DFT results

Compound & Symmetry & Theory & Enthalpy of formation [eV atom⁻¹] & experimental value \\
\hline
GdNb3O6 & P6322 & r2SCAN meta-GGA & -2.96 & - \\
Bi13Sb2 & C2/m & r2SCAN+rVV10 & 0.05 & - \\
Tl4CaTe3 & I4/mcm & r2SCAN+rVV10 & -0.73 & - \\
PaAu2Sn & I4/mmm & r2SCAN meta-GGA & -0.42 & - \\
PaMgCSb & P4/nmm & r2SCAN meta-GGA & -0.53 & - \\
Zn2W3O8 & P6_3mc & HSE06 hybrid DFT & -1.83 & - \\
Sb4As3Se & Pm & r2SCAN+rVV10 & 0.01 & - \\
Nb2Mo3O14 & P21/m & r2SCAN+U & -2.30 & - \\
Mg9Zn3N8 & P4/mmm & r2SCAN meta-GGA & -0.68 & - \\
BiAsO & P21/m & r2SCAN meta-GGA & -0.58 & - \\
Ta3C2 & P-3m1 & r2SCAN meta-GGA & -0.69 & - \\
YSc2Au6 & Immm & r2SCAN meta-GGA & -0.88 & - \\
K2ZnGeS4 & C2/c & HSE06 hybrid DFT & -1.00 & - \\
BeSi2B2 & I-42d & r2SCAN meta-GGA & 0.00 & - \\
GeO2 & I4/m & HSE06 hybrid DFT & -1.66 & GeO2 (phase not stated): formation enthalpy = -537.5 kJ/mol (298 K) \\
Cd2SbI & Pna21 & r2SCAN+rVV10 & -0.27 & - \\
LuCdF5 & R-3 & PBE0 & -3.40 & - \\
LiNiCr(PO4)2 & Cm & r2SCAN+U & -2.35 & - \\
BiAs & Pnma & r2SCAN meta-GGA & 0.01 & - \\
RbScF3 & R-3m & r2SCAN meta-GGA & -3.35 & - \\
YAu8Al4 & I4/mmm & r2SCAN meta-GGA & -0.50 & - \\
Nb6C5H & C2/m & r2SCAN meta-GGA & -0.65 & - \\
ScTi7O12 & Pca2_1 & r2SCAN meta-GGA & -3.20 & - \\
Hf3ZrTa8Sb3As & Pmm2 & r2SCAN meta-GGA & -0.40 & - \\